Simulation summary

interstitial N in the subsurface of Si/Ti-terminated TiSi(210), axes b < c < a, 1.0 N atoms/nm², most stable site up to 2.15 Å deep / rev-vdW-DF2 / N z-coordinate relative to the top atoms of the clean slab (positive towards vacuum) -1.93 Å / d_min(N–Ti) 1.97 Å / d_min(N–Si) 1.97 Å / partial charge on N from Bader analysis -1.71 e
gallium(III) antimonide, antimony vacancy defect (VSb), μ_tot(q = 0) = 1 μB, μ_tot(q = -1) = 0 μB / HISS (remark: one charge is never the lowest (negative U); the same atoms are lower as another defect; one vibration describes it poorly; from an extrapolated curve; such values missed their lab check) / Huang–Rhys factor in charge state 0, starting from the geometry of charge state -1 81